Calculations on AlGaInAs3 (space group Cm, No. 8) with PBEsol yield a calculated VBM–CBM gap of 0.53 eV.

Calculations on a (100)-oriented surface of W5Ta (space group P2/m, No. 10) (5.5 Å film) with optB88-vdW yield a DOS within ~0.2 eV of EF of 0.954 states/eV per atom.

Calculations on a (100)-oriented surface of polar orthorhombic zirconium oxide (5.3 Å film) with vdW-DF-cx (remark: doubtful: it includes the strain energy of another functional's geometry) yield a surface formation energy of 1.56 J/m^2. Experimentally, ZrO2 (monoclinic, P21/c) has a mean surface energy of 2.9 J/m² (surface enthalpy, hydrated surface, averaged over facets, calorimetry on nanoparticles).

Calculations on a neutral C vacancy (site 1 of 2) in HfTa2C3 (space group Immm) (30-atom cell) with LDA yield an average outward displacement of the defect's nearest neighbors of 0.085 angstrom and a maximum displacement of a host atom from its unrelaxed position of 0.118 angstrom.

Calculations on the (001) surface of Fe4Co (space group I4/mmm) (21.1 Å film) with PBEsol yield a surface formation energy of 3.07 J/m^2.

Calculations on substitutional Se on the Br site in orthorhombic calcium dibromide (1 in 16) with PBE+D4 yield a net μ_spin per cell of 1 μ_B and a maximum atom-resolved spin moment of 0.898 μ_B.

Calculations on a (100)-oriented surface of CuZrSiAs (space group P4/nmm, No. 129) (7.3 Å film) with PBE yield a DOS within ~0.2 eV of EF of 0.518 states/eV per atom.

With SevenNet-l3i5 (machine-learned potential), we obtain for NbTaAg2O6 (space group R3, No. 146) a stiffness matrix element C44 of 17.13 GPa, a highest Γ-point phonon frequency of the simulation cell of 871.1 cm^-1, a Poisson's ratio from the Hill-averaged bulk and shear moduli of 0.419, a longitudinal wave velocity of the polycrystalline aggregate of 4.530 km s⁻¹, an isotropic aggregate VS of 1.689 km s⁻¹ and a θD^el of 244.7 K.

With WC, we obtain for a (100)-oriented surface of MoWSi4 (space group C2/m, No. 12) (7.9 Å film) (remark: doubtful: it includes the strain energy of another functional's geometry) a surface formation energy of 2.55 J/m^2.

With r2SCAN+D3(BJ), we obtain for a (110)-oriented surface of HfSr2SiO6 (space group Fm-3m, No. 225) (10.9 Å film) (remark: doubtful: it includes the strain energy of another functional's geometry) a surface formation energy of 2.84 J/m^2.

Calculations on the (001) surface of beta-SnF2 (space group P212121) (16.3 Å film) with HSEsol yield a calculated minimum direct energy gap of 4.821 eV.

With LDA, we obtain for the (001) surface of InTe (space group Fm-3m) (12.6 Å film) a DOS within ~0.2 eV of EF of 0.433 states/eV per atom.

Calculations on a neutral N interstitial in GeSi2N4 (space group P21/m) (28-atom cell) with PBEsol yield a net μ_spin per cell of 1 μ_B.

Calculations on a (0001)-oriented surface of C40 tantalum disilicide (space group P6_222, No. 180) (6.6 Å film) with r2SCAN+SOC yield a DOS within ~0.2 eV of EF of 0.787 states/eV per atom.

With PBE, we obtain for a (001)-oriented surface of AgAs2 (space group Pnnm, No. 58) (6.8 Å film) a surface formation energy of 0.58 J/m^2.

Calculations on a neutral vacant Ni site in Ni3CoSi8 (space group Pm-3m, No. 221) (24-atom cell) with PBEsol yield an average outward displacement of the defect's nearest neighbors of -0.055 angstrom and a maximum displacement of a host atom from its unrelaxed position of 0.217 angstrom.